DFT results

a shorted capacitor of wurtzite Al0.67Sc0.33N (0001) between Mo(110) electrodes, 8 cation planes thick, ordered alloy with zigzag chains of the rarer cation, bcc Mo strained to fit the film, abrupt single-domain model, polarized from bottom to top, with one N moved from the film's outermost layer into the electrode at the top interface, one per 83 Å², neutral cell, planes counted from the interface that the polarization points away from by r²SCAN+rVV10 (remark: not checked against measurements) => out-of-plane polar cation-anion offset in cation plane 1 0.53 Å, out-of-plane polar cation-anion offset in cation plane 2 0.50 Å, out-of-plane polar cation-anion offset in cation plane 3 0.51 Å, out-of-plane polar cation-anion offset in cation plane 4 0.51 Å, out-of-plane polar cation-anion offset in cation plane 5 0.51 Å, out-of-plane polar cation-anion offset in cation plane 6 0.51 Å
a shorted capacitor of wurtzite AlN (0001) between IrAl(110) electrodes, 8 cation planes thick, CsCl-type IrAl strained to fit the film, abrupt single-domain model, polarized from bottom to top, with one N vacancy in the outermost layer at the bottom interface, one per 83 Å², neutral cell, planes counted from the interface that the polarization points away from by r²SCAN+rVV10 (remark: not checked against measurements; the electrode is strained by up to 5.8%; an electrode reconstructed) => out-of-plane polar cation-anion offset in cation plane 1 0.53 Å, out-of-plane polar cation-anion offset in cation plane 2 0.59 Å, out-of-plane polar cation-anion offset in cation plane 3 0.59 Å, out-of-plane polar cation-anion offset in cation plane 4 0.59 Å, out-of-plane polar cation-anion offset in cation plane 5 0.59 Å, out-of-plane polar cation-anion offset in cation plane 6 0.59 Å
a shorted capacitor of tetragonal (P4mm) PbZr0.5Ti0.5O3 (001) between Ni-ended NiAl(001) electrodes, 16 cation planes thick, ending in (Zr,Ti)O2 below and PbO above, ordered alloy, CsCl-type NiAl strained to fit the film, abrupt single-domain model, polarized away from the top interface, planes counted from the interface that the polarization points away from by r²SCAN+rVV10 (remark: not checked against measurements) => out-of-plane polar cation-anion offset in cation plane 1 0.43 Å, out-of-plane polar cation-anion offset in cation plane 2 0.25 Å, out-of-plane polar cation-anion offset in cation plane 3 0.37 Å, out-of-plane polar cation-anion offset in cation plane 4 0.28 Å, out-of-plane polar cation-anion offset in cation plane 5 0.37 Å, out-of-plane polar cation-anion offset in cation plane 6 0.28 Å
short-circuited HfN(111)/Zn0.67Mg0.33O(0001)/HfN(111) capacitor with a wurtzite film and Hf-terminated electrodes, 8 cation planes, ordered alloy, rarer cation in zigzag chains, HfN (rock salt) strained to fit, one domain, plane index increasing along P from the interface it points away from by r²SCAN+rVV10 (remark: not checked against measurements; an interface reacted) => out-of-plane polar cation-anion offset in cation plane 1 2.20 Å, out-of-plane polar cation-anion offset in cation plane 2 0.59 Å, out-of-plane polar cation-anion offset in cation plane 3 0.59 Å, out-of-plane polar cation-anion offset in cation plane 4 0.59 Å, out-of-plane polar cation-anion offset in cation plane 5 0.58 Å, out-of-plane polar cation-anion offset in cation plane 6 0.56 Å
a shorted capacitor of polar (Pca21) ZrO2 (111) between Ru(0001) electrodes, 6 cation planes thick, hcp Ru strained to fit the film, abrupt single-domain model, polarization counted from cubic fluorite, with 1/2 O added for each outermost cation at its top interface, polarized toward the top interface, planes counted from the interface that the polarization points away from by r²SCAN+rVV10 (remark: not checked against measurements) => out-of-plane polar cation-anion offset in cation plane 1 0.18 Å, out-of-plane polar cation-anion offset in cation plane 2 0.21 Å, out-of-plane polar cation-anion offset in cation plane 3 0.20 Å, out-of-plane polar cation-anion offset in cation plane 4 0.20 Å, out-of-plane polar cation-anion offset in cation plane 5 0.20 Å, out-of-plane polar cation-anion offset in cation plane 6 0.20 Å
w-AlN(0001) capacitor (Pt(111) electrodes, shorted, V = 0), 8 cation planes thick, fcc Pt strained to fit the film, single domain, with 1/3 F added for each outermost cation at its top interface, polarized toward the top interface, planes counted from the interface that the polarization points away from by r²SCAN+rVV10 (remark: not checked against measurements; an electrode reconstructed) => out-of-plane polar cation-anion offset in cation plane 1 0.50 Å, out-of-plane polar cation-anion offset in cation plane 2 0.58 Å, out-of-plane polar cation-anion offset in cation plane 3 0.58 Å, out-of-plane polar cation-anion offset in cation plane 4 0.58 Å, out-of-plane polar cation-anion offset in cation plane 5 0.58 Å, out-of-plane polar cation-anion offset in cation plane 6 0.58 Å
short-circuited Ru(0001)/wurtzite Al0.86B0.14N(0001)/Ru(0001) capacitor, 8 cation planes thick, ordered alloy with zigzag chains of the minority cation, hcp Ru strained to the film, single domain, planes numbered from the interface P points away from by r²SCAN+rVV10 (remark: not checked against measurements; an interface reacted) => out-of-plane polar cation-anion offset in cation plane 1 0.59 Å, out-of-plane polar cation-anion offset in cation plane 2 0.57 Å, out-of-plane polar cation-anion offset in cation plane 3 0.57 Å, out-of-plane polar cation-anion offset in cation plane 4 0.57 Å, out-of-plane polar cation-anion offset in cation plane 5 0.57 Å, out-of-plane polar cation-anion offset in cation plane 6 0.57 Å
short-circuited Ti(0001)/wurtzite Zn0.67Mg0.33O(0001)/Ti(0001) capacitor, 8 cation planes thick, ordered alloy with zigzag chains of the minority cation, hcp Ti strained to the film, single domain, planes numbered from the interface P points away from by r²SCAN+rVV10 (remark: not checked against measurements; an electrode reconstructed; an interface reacted) => out-of-plane polar cation-anion offset in cation plane 1 2.50 Å, out-of-plane polar cation-anion offset in cation plane 2 0.61 Å, out-of-plane polar cation-anion offset in cation plane 3 0.62 Å, out-of-plane polar cation-anion offset in cation plane 4 0.62 Å, out-of-plane polar cation-anion offset in cation plane 5 0.61 Å, out-of-plane polar cation-anion offset in cation plane 6 0.61 Å
a shorted capacitor of wurtzite Ga0.67Sc0.33N (0001) between N-ended VN(111) electrodes, 8 cation planes thick, ordered alloy with zigzag chains of the rarer cation, rock-salt VN strained to fit the film, abrupt single-domain model, planes counted from the interface that the polarization points away from by r²SCAN+rVV10 (remark: not checked against measurements; an electrode reconstructed) => out-of-plane polar cation-anion offset in cation plane 1 0.45 Å, out-of-plane polar cation-anion offset in cation plane 2 0.55 Å, out-of-plane polar cation-anion offset in cation plane 3 0.57 Å, out-of-plane polar cation-anion offset in cation plane 4 0.58 Å, out-of-plane polar cation-anion offset in cation plane 5 0.57 Å, out-of-plane polar cation-anion offset in cation plane 6 0.55 Å
shorted metal-ferroelectric-metal structure of Pca2_1 HfO2(111) with Ru(0001) as top and bottom electrodes, 6 cation planes thick, hcp Ru strained to fit the film, abrupt single-domain model, polarization counted from cubic fluorite, with 1/2 O added for each outermost cation at its top interface, polarized toward the top interface, planes counted from the interface that the polarization points away from by r²SCAN+rVV10 (remark: not checked against measurements) => out-of-plane polar cation-anion offset in cation plane 1 0.17 Å, out-of-plane polar cation-anion offset in cation plane 2 0.20 Å, out-of-plane polar cation-anion offset in cation plane 3 0.19 Å, out-of-plane polar cation-anion offset in cation plane 4 0.20 Å, out-of-plane polar cation-anion offset in cation plane 5 0.19 Å, out-of-plane polar cation-anion offset in cation plane 6 0.19 Å
a shorted capacitor of wurtzite Al0.67Sc0.33N (0001) between Ir-ended IrAl(001) electrodes, 8 cation planes thick, ordered alloy with zigzag chains of the rarer cation, CsCl-type IrAl strained to fit the film, abrupt single-domain model, polarized from bottom to top, with one N moved from the film's outermost layer into the electrode at the top interface, one per 83 Å², neutral cell, planes counted from the interface that the polarization points away from by r²SCAN+rVV10 (remark: not checked against measurements; the electrode is strained by up to 5.7%) => out-of-plane polar cation-anion offset in cation plane 1 0.43 Å, out-of-plane polar cation-anion offset in cation plane 2 0.49 Å, out-of-plane polar cation-anion offset in cation plane 3 0.49 Å, out-of-plane polar cation-anion offset in cation plane 4 0.49 Å, out-of-plane polar cation-anion offset in cation plane 5 0.48 Å, out-of-plane polar cation-anion offset in cation plane 6 0.49 Å
wurtzite GaN (0001) film sandwiched between short-circuited IrO2-terminated SrIrO3(001) electrodes, 8 cation planes thick, cubic perovskite SrIrO3 strained to fit the film, single domain, planes counted from the interface that the polarization points away from by r²SCAN+rVV10 (remark: not checked against measurements; an electrode reconstructed; an interface reacted) => out-of-plane polar cation-anion offset in cation plane 1 0.73 Å, out-of-plane polar cation-anion offset in cation plane 2 0.63 Å, out-of-plane polar cation-anion offset in cation plane 3 0.63 Å, out-of-plane polar cation-anion offset in cation plane 4 0.63 Å, out-of-plane polar cation-anion offset in cation plane 5 0.64 Å, out-of-plane polar cation-anion offset in cation plane 6 0.64 Å
a shorted capacitor of polar (Pca21) Hf0.5Zr0.5O2 (111) between Ir(111) electrodes, 6 cation planes thick, ordered alloy, fcc Ir strained to fit the film, abrupt single-domain model, polarization counted from cubic fluorite, polarized from bottom to top, with one O vacancy just above cation plane 5 from the bottom (by its place in the cubic fluorite), on a site that is fourfold in the bulk, one per 45 Å², neutral cell, planes counted from the interface that the polarization points away from by r²SCAN+rVV10 (remark: not checked against measurements) => out-of-plane polar cation-anion offset in cation plane 1 0.08 Å, out-of-plane polar cation-anion offset in cation plane 2 0.14 Å, out-of-plane polar cation-anion offset in cation plane 3 0.13 Å, out-of-plane polar cation-anion offset in cation plane 4 0.15 Å, out-of-plane polar cation-anion offset in cation plane 5 0.13 Å, out-of-plane polar cation-anion offset in cation plane 6 0.47 Å
shorted metal-ferroelectric-metal structure of Pca2_1 Hf0.5Zr0.5O2(111) with Ru(0001) as top and bottom electrodes, 6 cation planes thick, ordered alloy, hcp Ru strained to fit the film, abrupt single-domain model, polarization counted from cubic fluorite, with Ge in place of all the outermost cations at its top interface, polarized away from the top interface, planes counted from the interface that the polarization points away from by r²SCAN+rVV10 (remark: not checked against measurements) => out-of-plane polar cation-anion offset in cation plane 1 0.07 Å, out-of-plane polar cation-anion offset in cation plane 2 0.12 Å, out-of-plane polar cation-anion offset in cation plane 3 0.15 Å, out-of-plane polar cation-anion offset in cation plane 4 0.15 Å, out-of-plane polar cation-anion offset in cation plane 5 0.15 Å, out-of-plane polar cation-anion offset in cation plane 6 0.19 Å